Simulation summary

Q: What does r2SCAN ΔSCF on r2SCAN+rVV10 geometries give for an N atom (bonded to 2 C and Si) of intact adsorbed SiH(NMe2)3 on bare monoclinic HfO2(-111) (coverage 0.76 per nm²) (remark: not checked against measurements)?
A: The N 1s binding energy shift with respect to N bound to 2 C and one Si in gaseous tris(dimethylamino)silane is -0.36 eV, the N 1s core-electron binding-energy shift excluding final-state relaxation, relative to N coordinated by 2 C and Si in gas-phase SiH(NMe₂)₃ is 0.75 eV and the ΔEFS(N 1s) relative to N bonded to 2 C and Si in gaseous SiH(NMe2)3 is -1.11 eV.

Task: estimate the rev-vdW-DF2 result for the band of the rock of CH3 bonded to C (mixed with the rock of CH2 bonded to C and Ru; the lower in wavenumber of 2 such; 2 modes per cell) at the reacting site after the step Ru(dmbd)(CO)3 → Ru(dmbd)(CO)2* + CO (dmbd = 2,3-dimethylbutadiene) on β-Si3N4(0001) with 6.0 NH2 and 6.0 NH per nm² (1.5 nm² cell) (remark: not checked against measurements; the product may have lower forms).
Answer: IR band intensity per simulation cell (electric field along the surface normal) 0.7 km/mol

Task: estimate the RPBE//r2SCAN+rVV10 result for the ligand transfer F* + Sn(CH3)4 → CH3* + SnF(CH3)3, which hands CH3 to a top Li atom (originally bonded to 5 F) on LiF(100) (1.18 nm² cell) (remark: r2SCAN+rVV10 missed its lab check on barriers; a lower path may exist).
Answer: intrinsic activation energy (relative to the adsorbed reactant) 2.69 eV, apparent activation barrier relative to the separated reactants 2.98 eV, reverse barrier height referenced to the adsorbed products 0.40 eV and maximum energy climb along the path through desorption, from any state to a later one 2.98 eV

Q: What does r2SCAN ΔSCF on r2SCAN+rVV10 geometries give for an O atom (in ClOS; bonded to S, and to Si of the surface) of reacted SOCl2 (split into ClOS (on Si) and Cl (on Si)) on hydrogen-terminated silicon (111) with one hydrogen atom on each outermost silicon atom (coverage 0.87 per nm²) (remark: not checked against measurements; other products may be lower)?
A: The O 1s XPS chemical shift referenced to the O atom bonded to S in the free SOCl2 molecule is -2.40 eV, the initial-state term of ΔEB(O 1s) relative to O attached to S in SOCl2 gas is -0.53 eV and the final-state contribution to the O 1s core-level shift relative to O bonded to S in gas-phase SOCl2 is -1.87 eV.

Q: What does r2SCAN with half a core hole give for an O atom (neighbours In at 2.06 Å (which has 5 O), In at 2.06 Å (5 O), In at 2.11 Å (6 O); 2.77 Å from the defect) at an O vacancy (charge 0; the missing O was bonded to 3 In and 1 Ga; nearest metals Ga at 1.5 Å, In at 2.0 Å, In at 2.4 Å, In at 2.5 Å and Ga at 3.5 Å) in a-In-Ga-O (cation ratio In:Ga = 1:1) (1 eV broadening, energy scale calibrated to ZnO's measured peak) (remark: such values missed their lab check; a learned potential made the glass)?
A: The O K-edge absorption threshold (taken at a cross-section of 0.25 Mb) is 531.25 eV, the centre of gravity of the oxygen K-edge X-ray absorption spectrum over 528–548 eV is 538.35 eV, the energy position of peak 1 of 3 in the O K-edge X-ray absorption near-edge structure is 532.9 eV, the energy of the 2nd of 3 maxima in the oxygen K-edge X-ray absorption spectrum is 541.0 eV and the O K-edge XAS peak energy E_peak (3rd of 3) is 546.1 eV.

Q: What does r2SCAN ΔSCF on r2SCAN+rVV10 geometries give for a C atom (bonded to 3 H and C; 1.8 Å above the adsorbate-free surface's top heavy atom) of intact adsorbed GaEt3 on bare monoclinic ZrO2(-111) (coverage 0.75 per nm²) (remark: not checked against measurements)?
A: The carbon 1s core-electron binding energy shift (ΔCEBE) relative to the C site bonded to 3 H and one C in gaseous Ga(C2H5)3 is -0.70 eV, the initial-state part of the C 1s shift (relative to C bonded to 3 H and C in gaseous GaEt3) is 0.63 eV and the final-state C 1s core-level shift contribution relative to the C bonded to 3 H and C in free GaEt3 molecules is -1.33 eV.

Q: What does DD-r2SCAN give for an interstitial H atom complexed with a vanadium-for-Si substitution in 4H-SiC (on the hexagonal site of Si, net spin 2 μB at charge 0 and 1 μB at charge -1, in a metastable form at charge 0) (remark: a lower electronic state was found; such values missed their lab check)?
A: The Franck-Condon photoionization energy for electron release from charge -1 is 3.10 eV and the classical (Franck-Condon) emission energy for radiative hole capture at charge -1 is 0.41 eV.

Task: estimate the r2SCAN meta-GGA result for a B_i center in MoN (Pnma, no. 62) (another low site, B takes a site of N and pushes that atom out, B next to 6 Mo, host N displaced off the lattice sites, 0.07 Å from the nearest ideal N site) (remark: not checked against measurements).
Answer: ΔE vs. r2SCAN ground-state site (B coordinated by 1 N, off-site host N), excl. ZPE 0.10 eV